Q: What does r2SCAN+rVV10 with HSE06 band edges give for interstitial P in zinc-blende CdTe (space group F-43m) (remark: a lower state may be missing; spin-orbit coupling matters here, and is left out; a charge may not be stable)?
A: The (2+/+) thermodynamic transition level above the valence band edge is 0.03 eV and the (2+/+) thermodynamic transition level below the conduction band edge is 1.55 eV.

Q: What does DD-r2SCAN give for the (Ge_Al + Hf_Al) complex in α-alumina (space group R-3c, #167) (lowest formation energy configuration for each q) (remark: not checked against measurements)?
A: The (0/−) thermodynamic transition level above the valence band edge is 8.06 eV, the pressure dependence of the (0/-1) level above EV, d(ET − EV)/dP is 22 meV/GPa and the pressure coefficient of the energy separation from the (0/-1) level up to the CBM is 28 meV/GPa.

Q: What does DFT-r2SCAN give for the (Sc_Si + Sc_Si) complex in 4H-silicon carbide (kk configuration on Si sites, total magnetic moment 1 μ_B for q = -1 and 0 μ_B for q = -2) (remark: the pair isn't bound at some charges; this method missed its lab check)?
A: The (−/2−) thermodynamic transition level above the valence band edge is 0.64 eV and the (−/2−) thermodynamic transition level below the conduction band edge is 1.97 eV.

Q: What does DFT-r2SCAN give for a vacancy of O next to a vacancy of Zr in HfZrO4 (space group Pc) (on the O site with 2 Hf + 1 Zr neighbours at a mean 2.11 Å, net spin 0 μB at charge +2 and 1 μB at charge +1, in a metastable form at charge +2) (remark: a lower electronic state was found; one charge would lose its carrier to a band; the host itself traps this carrier about as well; this method missed its lab check)?
A: The (2+/+) thermodynamic transition level above the valence band edge is -0.49 eV and the (2+/+) thermodynamic transition level below the conduction band edge is 4.95 eV.